Computed values

Calculations on gaseous Ir(EtCp)(CO) (name: carbonyl(ethylcyclopentadienyl)iridium) with r²SCAN-D4//ωB97X-D3(BJ) (remark: not checked against measurements; a ground state's spin is unsure) yield an IP_vert of 7.05 eV, an adiabatic ionization energy of 6.82 eV, a vertical EA of 1.24 eV and an adiabatic EA of 1.59 eV. With r²SCAN, we obtain for Ge at the Σ5 (310)[001] symmetric tilt grain boundary in fcc Cu (substituting on the most open Cu site, one solute atom per 0.81 nm²) (remark: this method missed its lab check) a solute segregation energy, referenced to a substitutional site in bulk Cu (negative values favour segregation) of -0.14 eV. With scalar-relativistic r²SCAN, we obtain for an isolated neutral Na–Ca atom pair (spin-polarized (unrestricted), lowest state found) a ⟨S²⟩ at 1.5 Å of 0.87, a ⟨S²⟩ at 1.6 Å of 0.87, a ⟨S²⟩ at 1.8 Å of 0.89, a ⟨S²⟩ at 2 Å of 0.91, a ⟨S²⟩ at 2.2 Å of 0.93 and a ⟨S²⟩ at 2.4 Å of 0.94. Calculations on the gas-phase ion-pair formation e⁻ + SiHMeCl2 → SiHMeCl⁺ + Cl⁻ + e⁻ with ωB97M-V//ωB97X-D3(BJ) (remark: not checked against measurements) yield a reaction threshold energy from thermochemistry at 0 K of 8.43 eV. Calculations on a C atom (bonded to H, 2 C and Mg; one of 5 alike) of intact adsorbed MgCp2 on Ir(111) with a quarter monolayer of O adsorbed at fcc hollows in a (2×2) pattern (adsorbate coverage of 0.98 per nm²) with r²SCAN+rVV10 (remark: partly dissociated, with a bond stretched by over 18%) yield a C–H bond length of 1.08 Å, a shortest C–C bond of 1.38 Å, a maximum bond distance r_max(C–C) of 1.46 Å, a C–Mg bond length of 2.48 Å and a height z (z = 0 at the top heavy atom of the adsorbate-free surface) of 1.9 Å. Calculations on a substrate-free film with 6 layers of cations cut parallel to (100) from a theta-phase Al2O3 crystal (C2/m) (planes indexed in a 11.8 × 2.9 × 5.6 Å lattice, (2×1) surface mesh, loading of 2 H2O/33 Å² on each face) with PBEsol on r²SCAN+rVV10 geometries (remark: not checked against measurements) yield an E_rel (refs. bulk R-3c α phase and free H2O, 0 K) of 91.0 meV per cation and an energy of the crystal that it was cut from relative to the bulk α (corundum, R-3c) phase of 94.7 meV per cation. Calculations on a Cl atom (bonded to Ti of the surface) of reacted MoOCl4 (split into Cl3MoO (on O and Ti) and Cl (on Ti)) on bare TiO2 anatase (101) surface (adsorbate coverage of 0.86 per nm²) with HSE06 ΔSCF on r²SCAN+rVV10 geometries (remark: its lab check passed, but had no case like this; other products may be lower) yield a Cl 2p3/2 core-level binding energy (CLBE, from the surface's pre-adsorption vacuum level, aligned to one measured peak) of 203.23 eV. With PBEsol with a finer k-mesh on r²SCAN+rVV10 geometries, we obtain for a shorted capacitor of tetragonal (P4mm) PbTiO3 (001) between IrO2-ended SrIrO3(001) electrodes (17 cation planes thick, ending in PbO, cubic perovskite SrIrO3 strained to fit the film, abrupt single-domain model) (remark: the same calculation in HSE06 missed its lab check; a band edge is near the Fermi level in r2SCAN+rVV10, so carriers may spill into the film) an electron Schottky barrier height with polarization pointing away from the interface of 0.94 eV, an n-type SBH (polarization into the interface) of -0.04 eV, a hole injection barrier at the electrode from which the polarization points away of 0.71 eV and a hole barrier Φh at the interface with positive bound polarization charge of 1.69 eV. Calculations on the fourth transition state in the aqueous cleavage of the Zr-O bond of ZrF3-OZr(OH)3 (a cluster model of ZrO2) by H2O2 (keeping its O-O bond) (3 further explicit waters, etchant at 1 mol/L, a path on which the metal first binds the new group; at this point: 2 H transfers) with ωB97M-V/SMD//B3LYP-D4 yield a Wiberg bond index of the Zr–O bond to the leaving group of 0.34, an IAO atomic charge at the Zr centre of 1.87 e and an IAO charge q(O) of the leaving atom of -0.77 e. With r²SCAN on HSE06 geometries, we obtain for the O_i defect in bixbyite indium oxide (charge -1, spin 1/2, about C1 symmetry, nucleus: O with 4 In at 2.14 to 2.21 Å, 2.67 Å from the atom with the most spin) (remark: this charge is never the stable one) a nuclear quadrupole coupling constant of ¹⁷O of 1.34 MHz and a local spin population from Voronoi analysis of 0.047 electrons. Calculations on the Mo vacancy on Al-terminated A15 Mo3Al(210) (bulk-truncated surface, most stable termination) with PBEsol (remark: the same calculation in r2SCAN missed its lab check on pure metals' adatoms; a lower path may exist; this ideal face wouldn't be stable in equilibrium) yield an Em (∥ [001]) of 2.18 eV and a migration energy perpendicular to [001] of 4.69 eV. With harmonic transition-state theory on optB88-vdW//rev-vdW-DF2, we obtain for CH3C(C)CH* → CH3C(C)C* + H* on Ni(111) (remark: the same calculation in rev-vdW-DF2 missed its lab check on barriers) a log10 of the rate constant of the forward reaction in s⁻¹ at 200 °C of 5.7, a log10 of the rate constant of the forward reaction in s⁻¹ at 300 °C of 7.0, a log10 of the rate constant of the forward reaction in s⁻¹ at 400 °C of 8.0 and a log10 kb (s⁻¹ per site, unit coverages) at 300 °C of 7.7.